Computed values

Within r2SCAN, Si/Sn co-doped tetragonal HfO₂ (P42/nmc) with 3.12% Si and 3.12% Sn on the cation sites (stress-free, one quasi-random Hf30SiSnO64 cell) (remark: not checked against measurements; the tetragonal cell is distorted, and is tetragonal only on average) is found to have a mean optical permittivity of 4.64.

TiO₂ (structure type: anatase) ((101) film at -0.5% biaxial strain, space group C2/m, the ideal anatase cell's axes) was studied in PBEsol on r2SCAN+rVV10 geometries (remark: not checked against measurements), where its mean Born effective charge of Ti along a equals 6.51 e, its mean Born effective charge of Ti along b equals 6.62 e, its mean Born effective charge of Ti along c equals 5.72 e, its mean Born effective charge of O along a equals -3.25 e, its mean Born effective charge of O along b equals -3.31 e and its mean Born effective charge of O along c equals -2.86 e.

A N dopant on an O site (N_O) in tetragonal germania was studied in DD-RSH-CAM, where its distance from the N atom to its nearest neighbour, O (charge +1) equals 1.54 Å, its displacement of the N atom from the lattice site (charge +1) equals 0.32 Å, its distance from the N atom to its nearest neighbour, Ge (charge 0) equals 1.92 Å, its displacement of the N atom from the lattice site (charge 0) equals 0.03 Å, its distance from the N atom to its nearest neighbour, Ge (charge -1) equals 1.82 Å and its displacement of the N atom from the lattice site (charge -1) equals 0.00 Å.

An O atom (bonded to C and Al, and to Si of the surface) of intact adsorbed AlMe2(OiPr) on bare Si(100), with buckled dimers (p(2×2)) (coverage 0.85 per nm²) was studied in PBEsol ΔSCF on r2SCAN+rVV10 geometries (remark: not checked against measurements; at best metastable, as a reacted form is lower), where its core-level O 1s binding-energy shift (relative to O bonded to C and Al in gaseous AlMe2(OiPr)) equals 0.69 eV.

RhHf in #221 (r2SCAN structure) was studied in HSE06 + Boltzmann transport with a constant mean free path (remark: the same calculation in r2SCAN missed its lab check; the lattice has imaginary phonons at 295 K in one or more functionals), where its apparent carrier density from the size of the mean Hall coefficient at 295 K equals 8.09 ×10²² cm⁻³ and its Hall mobility at 295 K per nm of mean free path equals 1.22 cm²/(V s).

Within PBEsol + Boltzmann transport, D513 Ni2Al3(11-20) roughened by 0.5 monolayer of its own atoms on random lattice sites (mean of 2 samples, 135 Å² surface cell) (remark: the same calculation in r2SCAN missed its lab check on pure metals) is found to have a diffuseness 1 - p of electron scattering (share of drift momentum lost, 0 if specular) of 0.857, an added resistivity times thickness per surface of a thick film (averaged over current directions) of 23.82 μΩ cm nm, an added resistivity times thickness per surface of a thick film (current along [0001]) of 27.39 μΩ cm nm and an added resistivity times thickness per surface of a thick film (current along [1-100]) of 20.24 μΩ cm nm.

Within r2SCAN+rVV10, wurtzite AlN with Sc on 33.3% of the cation sites ((0001) film at -1% biaxial strain, one quasi-random Al32Sc16N48 cell, uniform polarization reversal through the layered hexagonal structure) is found to have a spontaneous polarization (half the charge switched along c) of 117.2 μC/cm², a mean travel of the anions relative to the cations of 1.120 Å and an effective charge of an anion over its travel of -2.98 e.

Within r2SCAN on HSE06 geometries, the Ti-vacancy pair (Ti_Si–V_N) in β-silicon nitride (charge 0, spin 1/2, on the N site with 3 Si at a mean 1.73 Å, about Cs symmetry, nucleus: N with 2 Si at 1.71 Å and 1 Ti at 2.00 Å, 2.0 Å from the atom with the most spin) (remark: in a test radical the isotropic part was over 25% off the all-electron value) is found to have an isotropic ¹⁴N hyperfine coupling a of 1.97 MHz and an axial ¹⁴N hyperfine coupling b (A∥ = a + 2b) of 2.77 MHz.

The reaction HCl(g) → HCl(surface, split or whole) on aminated monoclinic HfO2(001), with 3.8 bridging NH2 and 3.8 bridging OH per nm², after adsorbing 7.6 HCl per nm² (1.05 nm² cell) was studied in rev-vdW-DF2//r2SCAN+rVV10 (remark: not checked against measurements; a rebuilt layer, which a real surface needn't reach; the starting surface has a lower form), where its mean reaction energy (from zero up to this coverage) equals -1.29 eV and its mean reaction energy (from 5.7 per nm² up to this coverage) equals -1.15 eV.

The removal of one surface atom as NH3(g) on AlN(0001), with NH2 on three in four of the top Al atoms and NH3 on the rest, after adsorbing 1.0 HF per nm² (1.00 nm² cell) was studied in RPBE//r2SCAN+rVV10 (remark: not checked against measurements; an upper bound; the polar slab has an unscreened field), where its removal energy (at the easiest site found, with any ligands taken from the surface) equals 0.02 eV.

Within r2SCAN+rVV10 on rescaled PBEsol geometries, the step along [-12-10] (that of faces tilted towards (0001)) on the (10-11) surface of Ru in P63/mmc (unreconstructed, terrace ending in a close pair of planes, one layer high, from the vicinal (10-12) surface with terraces 6.0 Å wide, second lowest-energy edge termination in PBEsol, whose least coordinated atom is Ru with 7 neighbours) (remark: this method missed its lab check; run without spin, though a magnetic state lies lower; depends on the convention for the terraces' area, here their perpendicular projection) is found to have a step formation energy per period of 470 meV and a step formation energy per length of 174.2 meV/Å.

the bond scission of adsorbed MoI₃ that gives MoI₂* and I* on molybdenum (111) was studied in r2SCAN+rVV10//rev-vdW-DF2 (remark: the same calculation in rev-vdW-DF2 missed its lab check), where its activation barrier from the adsorbed reactant equals 0.43 eV.

Within optB86b-vdW on r2SCAN geometries, a Ti dopant on a Zr site (Ti_Zr) in ZrN (zirconium nitride) in #225 (rich limits set by the pure elements or spontaneous vacancies, ignoring other compounds) (remark: not checked against measurements) is found to have a solution energy (Zr-rich, Ti from bulk Ti) of 0.04 eV and a solution energy (N-rich, Ti from bulk Ti) of -2.78 eV.

Within LDA, a 5-layer stack of BN in Ab Bc Ca Bc Ca stacking (sites lettered from the bottom, anions in capitals) (remark: not checked against measurements) is found to have a spacing between the facing atomic planes of layers 1 and 2 (from the bottom) of 3.228 Å, a spacing between the facing atomic planes of layers 2 and 3 (from the bottom) of 3.232 Å, a spacing between the facing atomic planes of layers 3 and 4 (from the bottom) of 3.228 Å and a spacing between the facing atomic planes of layers 4 and 5 (from the bottom) of 3.224 Å.

Within scalar-relativistic MP2, an isolated pair of neutral Al and Te atoms (lowest electronic state found, relative to the separate atoms) (remark: not checked against measurements) is found to have an interaction energy (2 Å apart) of -1.811 eV and an interaction energy (2.2 Å apart) of -3.045 eV.

Within LAK on r2SCAN geometries, an O atom (of a hydroxyl; neighbours Ga at 1.94 Å (which has 5 O), In at 2.26 Å (7 O); H at 0.975 Å; 0.97 Å from the defect) at interstitial H (charge -1; as a hydroxyl; nearest metals Ga at 2.4 Å, In at 2.6 Å, Zn at 2.7 Å, In at 2.7 Å and In at 2.9 Å) in non-crystalline In–Ga–Zn oxide with [In]:[Ga]:[Zn] = 3:1:2 (remark: such values missed their lab check; a learned potential made the glass; metals trap two of the electrons, and in HSE06 such forms are almost never as stable as charge +1; includes a lasting rearrangement of the glass) is found to have a quadrupole coupling C_Q of ¹⁷O of -6.84 MHz and a field-gradient asymmetry η of 0.76.

the reaction AlH(N(CH3)2)2* → Al(N(CH3)2)2* + H* on Al/Co-terminated CoAl(110) was studied in RPBE//rev-vdW-DF2, where its activation barrier from the adsorbed reactant equals 0.07 eV and its energy of the transition state relative to the gas-phase reactant equals -1.74 eV.

wurtzite Al₀.₆₇Sc₀.₃₃N with Mg on 2.08% of the cation sites and O on 2.08% of the anion sites (stress-free, one quasi-random Al31Sc16MgN47O cell) was studied in r2SCAN+rVV10, where its effective coordination number of N equals 3.8, its mean bond length of N equals 1.947 Å, its effective coordination number of O equals 3.6 and its mean bond length of O equals 1.985 Å.

the surface reaction H₂O(ads) + F(ads) → HF(ads) + OH(ads) on Rh(111) was studied in rev-vdW-DF2, where its O-H distance in the transition state (breaking bond) equals 2.06 Å, its H-F distance in the transition state (forming bond) equals 0.95 Å, its magnitude of the transition state's imaginary frequency (rigid slab) equals 277 cm-1, its net Bader charge on the adsorbate in the transition state equals -0.54 e and its zero-point correction to the forward barrier equals -0.07 eV.

Within DD-RSH-CAM, Cr on Al's site in YAl3N4 in Cm (an ordered alloy, on the 2a site with 4 N neighbours at a mean 1.95 Å) is found to have a distance from the Cr atom to its nearest neighbour, N (charge +3) of 1.70 Å, a displacement of the Cr atom from the lattice site (charge +3) of 0.26 Å, a distance from the Cr atom to its nearest neighbour, N (charge +1) of 1.79 Å, a displacement of the Cr atom from the lattice site (charge +1) of 0.05 Å, a distance from the Cr atom to its nearest neighbour, N (charge 0) of 1.91 Å and a displacement of the Cr atom from the lattice site (charge 0) of 0.09 Å.

A Sr dopant on a Ga site (Sr_Ga) in ZnInGaO₄ (indium gallium zinc oxide) in #160 (in the growth that favours it most, with chemical potentials relative to the elements of -5.3 eV for Sr and -3.76 eV for Ga) was studied in r2SCAN with HSE06 band edges (remark: not converged with the cell's size; not checked against measurements), where its formation energy with Fermi level at valence band top (charge +1) equals 3.92 eV, its formation energy with Fermi level at valence band top (charge -1) equals 4.31 eV and its formation energy with Fermi level in mid gap equals 2.80 eV.

Cd on Ga's site in GaAl7N8 in Cm (an ordered alloy, with the pure elements as reservoirs) was studied in HSE06 (remark: a lower state may be missing; not checked against measurements), where its formation energy with Fermi level in mid gap equals 3.18 eV, its most stable charge with Fermi level in mid gap equals -1 e, its formation energy with Fermi level at valence band top (charge +1) equals 4.44 eV, its formation energy with Fermi level at valence band top (charge 0) equals 4.84 eV and its formation energy with Fermi level at valence band top (charge -1) equals 5.80 eV.

Within HSE06, substitutional defect I_Se in an unsupported 2H-WSe₂ sheet one monolayer thick (remark: such values missed their lab check) is found to have a transition level above valence band (+1/0) of 1.29 eV, a transition level below conduction band (+1/0) of 0.79 eV, a transition level relative to the vacuum level (+1/0) of -4.19 eV, a transition level above valence band (0/-1) of 2.12 eV, a transition level below conduction band (0/-1) of -0.04 eV and a transition level relative to the vacuum level (0/-1) of -3.36 eV.

Within ωB97X-D3(BJ), the gas-phase reaction of CpNi(η³-C3H5) with SiH₂Cl₂ to give CpNiH and SiHCl₂CH₂CHCH₂ is found to have an activation entropy at 298 K and 1 bar (from separated reactants, triplet path) of -179.3 J/(mol K) and a zero-point contribution to the activation enthalpy (from separated reactants, triplet path) of 4.1 kJ/mol.

Within CCSD(T)//ωB97X-D3(BJ), the gas-phase dissociation CH2tBu → Me2C=CH2 + CH3 (parent molecule: neopentyl radical) (remark: not checked against measurements) is found to have a bond dissociation energy at 0 K of 0.84 eV.

Within r2SCAN+rVV10, a shorted FeCAP made of (001)-oriented Pca21 Hf₀.₅Zr₀.₅O₂ and (111)-oriented, titanium-terminated TiC electrodes (8 cation planes thick, ordered alloy, rock-salt TiC strained to fit the film, abrupt single-domain model, polarization counted from cubic fluorite) (remark: not checked against measurements; the film became distorted at an interface) is found to have an out-of-plane electric field in the film (negative if it opposes the polarization) of -1.5 MV/cm.

The band of the bend of OH bonded to Ge (2 modes per cell) at the reacting site after the step O-H* + MoO2Cl2 → O-MoO2Cl* + HCl on germanium (100)-(2×1) surface with one OH group and one hydrogen atom per dimer and the groups lined up on one side of the row (1.3 nm² cell) was studied in PBEsol (remark: not checked against measurements; the product may have lower forms), where its infrared intensity (per cell, field normal to the surface) equals 27 km/mol.

Within r2SCAN-D4//ωB97X-D3(BJ), I⁺ fragment ion production via e⁻ + CFI₂ → CFI + I⁺ + 2e⁻ in the gas phase (remark: not checked against measurements) is found to have a thermochemical threshold energy at 0 K of 12.02 eV.

Within rev-vdW-DF2, single-atom Br adsorbate on the mixed Al+Sc termination of Al₃Sc(111) (remark: this method missed its lab check on binding energies) is found to have a harmonic free energy of adsorption at 10 Pa (200 °C) of -2.58 eV, a harmonic free energy of adsorption at 10 Pa (300 °C) of -2.38 eV and a harmonic free energy of adsorption at 10 Pa (400 °C) of -2.18 eV.

Within PBEsol on r2SCAN+rVV10 geometries, a free-standing cubic (P-43m) ZrO₂(111) slab with 5 cation layers (with 2 × (O replaced by NH) on each face per 45 Å² cell) (remark: not checked against measurements; the film left that phase as it relaxed, and what it became depends on the search) is found to have an excess energy per surface area (mean of both faces, relative to the crystal and free NH3 and H2O at 0 K) of 1.785 J/m² and an energy relative to the bulk monoclinic (P21/c) phase and free NH3 and H2O at 0 K of 602.8 meV per cation.

Within r2SCAN+rVV10, POCl₃/Cu(111), clean surface (coverage 1.14 per nm², intact) (remark: this method missed its lab check; at best metastable, as a reacted form is lower in r2SCAN+rVV10) is found to have an adsorption energy (negative if bound) of -0.59 eV.

the gas-phase dissociation nBuNH2 → nBu + NH2 (parent molecule: butylamine) was studied in B2GP-PLYP-D3(BJ)//ωB97X-D3(BJ) (remark: not checked against measurements), where its bond dissociation energy at 0 K equals 3.51 eV.